Computed values

ScPt2Si (Cmcm, No. 63), free holes | r2SCAN + spin-orbit coupling (remark: The undoped crystal's own electrons and holes change the coefficient by 10 μV/K or more up to 10²¹ per cm³ at 300 K, up to 10²¹ at 600 K and up to 10²¹ at 900 K, and the second set's often at heavier doping and lower temperature too. Those values hang on the overlap, and on giving electrons and holes the same relaxation time) | peak τ-scaled power factor σS²/τ at room temperature 0.37 ×10¹⁰ W/(m K² s) | peak τ-scaled power factor σS²/τ at 600 K 0.90 ×10¹⁰ W/(m K² s) | peak τ-scaled power factor σS²/τ at 900 K 1.3 ×10¹⁰ W/(m K² s)
CsCl-type thallium iodide (Pm-3m, No. 221), free holes | HSE06 + spin-orbit coupling | peak τ-scaled power factor σS²/τ at room temperature 77 ×10¹⁰ W/(m K² s) | peak τ-scaled power factor σS²/τ at 600 K 130 ×10¹⁰ W/(m K² s) | peak τ-scaled power factor σS²/τ at 900 K 160 ×10¹⁰ W/(m K² s)
MgV2O6 (C2/c), electrons | HSE06 + spin-orbit coupling (remark: The electrons are so heavy that they may hop rather than move in bands, which the calculation assumes) | peak τ-scaled power factor σS²/τ at room temperature 15 ×10¹⁰ W/(m K² s) | peak τ-scaled power factor σS²/τ at 600 K 19 ×10¹⁰ W/(m K² s) | peak τ-scaled power factor σS²/τ at 900 K 20 ×10¹⁰ W/(m K² s)
Ca3P2 (calcium phosphide) (C2/m, No. 12), electrons in the conduction band | r2SCAN + spin-orbit coupling | peak τ-scaled power factor σS²/τ at room temperature 17 ×10¹⁰ W/(m K² s) | peak τ-scaled power factor σS²/τ at 600 K 34 ×10¹⁰ W/(m K² s) | peak τ-scaled power factor σS²/τ at 900 K 43 ×10¹⁰ W/(m K² s)
Sr3In4Pb (Cmcm, No. 63), electrons in the conduction band | r2SCAN + spin-orbit coupling (remark: The undoped crystal's own electrons and holes change the coefficient by 10 μV/K or more up to 10²¹ per cm³ at 300 K, up to 10²¹ at 600 K and up to 10²¹ at 900 K, and the second set's often at heavier doping and lower temperature too. Those values, of which some even have their sign reversed, hang on the overlap, and on giving electrons and holes the same relaxation time. r2SCAN can close a real gap. HSE06 gives these bands no gap) | peak τ-scaled power factor σS²/τ at room temperature 0.97 ×10¹⁰ W/(m K² s) | peak τ-scaled power factor σS²/τ at 600 K 2.2 ×10¹⁰ W/(m K² s) | peak τ-scaled power factor σS²/τ at 900 K 2.1 ×10¹⁰ W/(m K² s)
ordered GaAs0.875P0.125 (F-43m, No. 216), free holes | r2SCAN + spin-orbit coupling | peak τ-scaled power factor σS²/τ at room temperature 9.2 ×10¹⁰ W/(m K² s) | peak τ-scaled power factor σS²/τ at 600 K 33 ×10¹⁰ W/(m K² s) | peak τ-scaled power factor σS²/τ at 900 K 60 ×10¹⁰ W/(m K² s)
LaMgAuP2 (P3m1, No. 156), free holes | r2SCAN + spin-orbit coupling (remark: The undoped crystal's own electrons and holes change the coefficient by 10 μV/K or more up to 10¹⁸ per cm³ at 600 K and up to 10¹⁹ at 900 K, and the second set's often at heavier doping and lower temperature too. Those values hang on the gap, and on giving electrons and holes the same relaxation time. r2SCAN usually makes a gap too narrow. HSE06 gives these bands a gap of 0.81 eV) | peak τ-scaled power factor σS²/τ at room temperature 5.8 ×10¹⁰ W/(m K² s) | peak τ-scaled power factor σS²/τ at 600 K 17 ×10¹⁰ W/(m K² s) | peak τ-scaled power factor σS²/τ at 900 K 30 ×10¹⁰ W/(m K² s)
NaBa4CuO4(CO3)2 (I-42m, No. 121), free holes | r2SCAN + spin-orbit coupling | peak τ-scaled power factor σS²/τ at room temperature 7.3 ×10¹⁰ W/(m K² s) | peak τ-scaled power factor σS²/τ at 600 K 13 ×10¹⁰ W/(m K² s) | peak τ-scaled power factor σS²/τ at 900 K 17 ×10¹⁰ W/(m K² s)